## otherwise clean silicon (001)-(2×1) surface, reaction H* + H* → H2(g) (recombinative desorption) at facing atoms of two dimer rows (Si-H and Ge-H), 2.36 nm² cell
r2SCAN+rVV10 results
remark: a bare dimer is flat rather than buckled in some state
zero-point energy correction to the activation energy: -0.15 eV

## Ge(111) terminated with one Cl per outermost Ge atom, etch step H(g) → H (on its neighbour Ge), with none of the surface's bonds parted (the first reaction of H• near the Ge-Ge back bond of (*Ge)3GeCl), 1.25 nm² cell
r2SCAN+rVV10 results
remark: the saddle may be that of another motion
ZPE(TS) − ZPE(adsorbed state): 0.01 eV
ZPVE correction to the saddle-point energy relative to isolated reactants: 0.04 eV

## OH-terminated amorphous SiO2 (4.1 OH/nm²), reaction O-H* + O-MoCl4* → (O)2MoCl3* + HCl (later ligand exchange; following O-H* + MoCl5 → O-MoCl4* + HCl; the grafted Mo is bonded to one O and one OH of the surface), 1.45 nm² cell
r2SCAN+rVV10 results
remark: one patch of a glass that a learned potential made
zero-point energy correction to the activation energy: -0.12 eV
zero-point correction to ΔE_rxn, to the separated products: -0.16 eV

## (2×1)-reconstructed Si(100) with OH/H-capped dimers (one of each per dimer), every OH on the same side of the row, etch step (*Si)2(*SiH)Si(OH) + H2O(g) + H2O(g) → (*Si)(*SiH)Si(OH)2 + *SiH + H2O(g) (H2O breaking the Si-Si back bond, with a second H2O as the proton's relay), 1.18 nm² cell
r2SCAN+rVV10 results
ZPE(TS) − ZPE(adsorbed state): -0.13 eV
ZPVE correction to the saddle-point energy relative to isolated reactants: 0.08 eV
ZPE correction to the coadsorption energy of the two reactant molecules before reaction: 0.21 eV
ΔE_ZPE for the reaction, from isolated reactants to isolated products: 0.01 eV

## clean Si(001)-2×1, with one C atom just under the site, reaction BH3(g) → BH2* + H* (dissociative adsorption) at the two atoms of one dimer (bare Si and bare Si), 2.36 nm² cell
r2SCAN+rVV10 results
change in activation energy on including ZPE, with the adsorbed state as the initial state: -0.02 eV
ΔE_ZPE of the TS with respect to the separated reactants: 0.07 eV
ZPE(adsorbed state before reaction) − ZPE(separated reactants): 0.09 eV
change in zero-point energy from the separated reactants to the product: 0.08 eV